Simulation summary

clean (100)-oriented MgO surface, N atom (bonded to 3 H, and to Mg of the surface) of intact adsorbed NH3, 0.71 nm⁻² coverage by PBEsol ΔSCF on r2SCAN+rVV10 geometries → N 1s XPS peak position on a binding-energy scale zeroed at the adsorbate-free surface's vacuum level and calibrated with one measured line 405.22 eV
gas-phase DEA channel WCl(NH$_{2}$) + e⁻ → WCl + NH$_{2}$⁻ by ωB97M-V//ωB97X-D3(BJ) (remark: not checked against measurements; a ground state's spin is unsure) → reaction threshold energy from thermochemistry at 0 K 3.52 eV
thermal ALD of IrSi on Si-terminated IrSi(011) (axes b < a < c) from IrCp(CO)2, then SiHCl3, then H2, doses: 10 Pa for 2 s then 100 Pa for 10 s then 100 Pa for 10 s, with 5 s purges by a mean-field microkinetic model on r2SCAN+rVV10//rev-vdW-DF2 (worse than guessing on published processes) (remark: this model missed its lab check; growth from the precursor alone may be false; the precursor already loosens a ligand as it lands; the model has no sink for the precursor's carbon, so any that stays limits growth; no sign that the precursor is stable; some by-products' volatility is assumed) → highest temperature of the ALD window, scanned from 50 to 400 °C 375 °C
oxygen vacancy with 2 neighboring O replaced by 2 N near the interface between amorphous SiO$_{2}$ and amorphous InGaZnO$_{4}$ (model 2), z = 1.3 Å into amorphous InGaZnO$_{4}$, with z = 0 at interface 2 by DFT-r2SCAN (remark: one site in one model; the glass itself may hold the carrier; the same calculation in HSE06 missed its lab check) → trap energy E$_{T}$ − E$_{V}$ for the +2/0 transition, with respect to the a-InGaZnO$_{4}$ valence band 0.79 eV